Computed values

Formula	Theory	Result
oxygen on Cu(111)	BEEF-vdW (VASP, free layers: 2, k points: 12, layers: 4)	O adsorption energy at 1/4 ML -1.39 eV; O adsorption energy from 1/4 to 1/2 ML -0.116 eV; change in work function at 1/4 ML 1.05 eV
chemisorbed oxygen on Ru(0001) with +7% lattice strain	r²SCAN (our DFT code)	O adsorption energy at 1/4 ML -3.25 eV; upright O vibration at 1/4 ML 410 cm⁻¹
oxygen on Ir(111)	r²SCAN (VASP, four layers)	O adsorption energy at 1/4 ML -1.69 eV; O adsorption energy from 1/4 to 1/2 ML -1.41 eV; O adsorption energy from 1/2 to 1 ML -0.406 eV; change in work function at 1/4 ML 0.21 eV; upright O vibration at 1/4 ML 501 cm⁻¹
chemisorbed oxygen on Re(0001) with +6.5% lattice strain	the mean of r²SCAN and BEEF-vdW	O adsorption energy at 1/4 ML -3.92 eV; O adsorption energy from 1/4 to 1/2 ML -3.77 eV; O adsorption energy from 1/2 to 1 ML -3.26 eV; upright O vibration at 1/4 ML 489 cm⁻¹; energy of swapping the top two layers under oxygen 0.00 eV/atom
chemisorbed oxygen on Fe(110) with +7% lattice strain	r²SCAN (VASP)	O adsorption energy at 1/4 ML -3.67 eV; O adsorption energy from 1/4 to 1/2 ML -2.72 eV; O adsorption energy from 1/2 to 1 ML -1.68 eV; upright O vibration at 1/4 ML 461 cm⁻¹
oxygen on Pd(111) at +1% strain	the mean of r²SCAN and BEEF-vdW	O adsorption energy at 1/4 ML -1.45 eV; O adsorption energy from 1/4 to 1/2 ML -0.715 eV; O adsorption energy from 1/2 to 1 ML 0.508 eV; change in work function at 1/4 ML 0.55 eV; upright O vibration at 1/4 ML 432 cm⁻¹; energy of swapping the top two layers under oxygen 0.00 eV/atom
oxygen on a monolayer of Al on Mo on Al(111) at +8% strain	PET-MAD (a learned potential)	O adsorption energy at 1/4 ML -5.36 eV; O adsorption energy from 1/4 to 1/2 ML -5.52 eV; O adsorption energy from 1/2 to 1 ML -6.18 eV; upright O vibration at 1/4 ML 294 cm⁻¹
chemisorbed oxygen on Ni(111) with +6% lattice strain	PET-MAD (a learned potential)	O adsorption energy at 1/4 ML -3.83 eV; O adsorption energy from 1/4 to 1/2 ML -3.16 eV; O adsorption energy from 1/2 to 1 ML -1.71 eV; upright O vibration at 1/4 ML 470 cm⁻¹
chemisorbed oxygen on Ti(0001) with -4.8% lattice strain	PET-MAD (a learned potential)	O adsorption energy at 1/4 ML -6.80 eV; O adsorption energy from 1/4 to 1/2 ML -6.72 eV; O adsorption energy from 1/2 to 1 ML -5.96 eV; upright O vibration at 1/4 ML 505 cm⁻¹
chemisorbed oxygen on Hf(0001) with +3% lattice strain	r²SCAN (our DFT code, four layers)	O adsorption energy at 1/4 ML -6.48 eV; O adsorption energy from 1/4 to 1/2 ML -6.32 eV; O adsorption energy from 1/2 to 1 ML -5.55 eV; change in work function at 1/4 ML -0.35 eV
oxygen on a monolayer of Li on Au(111)	PET-MAD (a learned potential)	O adsorption energy at 1/4 ML -4.64 eV; O adsorption energy from 1/4 to 1/2 ML -2.98 eV; O adsorption energy from 1/2 to 1 ML -1.82 eV; upright O vibration at 1/4 ML 331 cm⁻¹
atomic oxygen on a Pt monolayer on Ag/Pt(111) at a strain of -2%	PET-MAD (a learned potential)	O adsorption energy at 1/4 ML -1.69 eV; O adsorption energy from 1/4 to 1/2 ML -0.863 eV; O adsorption energy from 1/2 to 1 ML 0.485 eV; upright O vibration at 1/4 ML 471 cm⁻¹
adsorbed oxygen on a single-layer Pt skin on Os(0001) (slab strained by +5%)	PET-MAD (a learned potential)	O adsorption energy at 1/4 ML -1.95 eV; O adsorption energy from 1/4 to 1/2 ML -1.46 eV; O adsorption energy from 1/2 to 1 ML -0.531 eV; upright O vibration at 1/4 ML 363 cm⁻¹
oxygen on a monolayer of Be on Co on Be(0001) at +4% strain	PET-MAD (a learned potential)	O adsorption energy at 1/4 ML -5.36 eV; O adsorption energy from 1/4 to 1/2 ML -5.35 eV; O adsorption energy from 1/2 to 1 ML -3.98 eV; upright O vibration at 1/4 ML 492 cm⁻¹
oxygen on a monolayer of Tc on Ir on Mo(110) at -3% strain	the mean of r²SCAN and BEEF-vdW	O adsorption energy at 1/4 ML -5.84 eV; O adsorption energy from 1/4 to 1/2 ML -3.05 eV; O adsorption energy from 1/2 to 1 ML -2.36 eV; change in work function at 1/4 ML -0.027 eV; upright O vibration at 1/4 ML 487 cm⁻¹; energy of swapping the top two layers under oxygen 0.61 eV/atom
chemisorbed oxygen on W(110) with +2% lattice strain	HSE06 (our DFT code)	O adsorption energy at 1/4 ML -4.25 eV; O adsorption energy from 1/4 to 1/2 ML -4.20 eV; change in work function at 1/4 ML -0.02 eV
oxygen on a monolayer of Ti on Mo(110) at -1.8% strain	r²SCAN (our DFT code)	O adsorption energy at 1/4 ML -6.05 eV; O adsorption energy from 1/4 to 1/2 ML -5.56 eV; O adsorption energy from 1/2 to 1 ML -4.52 eV; change in work function at 1/4 ML -0.27 eV; upright O vibration at 1/4 ML 514 cm⁻¹
atomic oxygen on the Pd monolayer supported on Ir(111)	PET-MAD (a learned potential)	O adsorption energy at 1/4 ML -2.02 eV; O adsorption energy from 1/4 to 1/2 ML -1.21 eV; O adsorption energy from 1/2 to 1 ML 0.138 eV; upright O vibration at 1/4 ML 475 cm⁻¹
oxygen on a monolayer of Mg on Pb on Mg(0001) at +0.8% strain	PET-MAD (a learned potential)	O adsorption energy at 1/4 ML -5.27 eV; O adsorption energy from 1/4 to 1/2 ML -5.74 eV; O adsorption energy from 1/2 to 1 ML -6.08 eV; upright O vibration at 1/4 ML 205 cm⁻¹
oxygen on Ag(111) at +5% strain	r²SCAN (our DFT code)	O adsorption energy at 1/4 ML -0.555 eV; change in work function at 1/4 ML 0.92 eV
oxygen on Al(111) at -1% strain	PET-MAD (a learned potential)	O adsorption energy at 1/4 ML -5.41 eV; O adsorption energy from 1/4 to 1/2 ML -5.62 eV; O adsorption energy from 1/2 to 1 ML -5.97 eV; upright O vibration at 1/4 ML 406 cm⁻¹
oxygen on a monolayer of V on Fe on V(110) at -4.9% strain	PET-MAD (a learned potential)	O adsorption energy at 1/4 ML -5.87 eV; O adsorption energy from 1/4 to 1/2 ML -5.20 eV; O adsorption energy from 1/2 to 1 ML -4.18 eV; upright O vibration at 1/4 ML 568 cm⁻¹
oxygen on a monolayer of Ti on Re(0001) at +2% strain	HSE06 (VASP)	O adsorption energy at 1/4 ML -7.08 eV
O on the Ir(111)-supported Rh monolayer with an interlayer of Pd (slab strained by +6%)	HSE06 (our DFT code)	O adsorption energy at 1/4 ML -2.74 eV; O adsorption energy from 1/4 to 1/2 ML -1.93 eV; change in work function at 1/4 ML 0.33 eV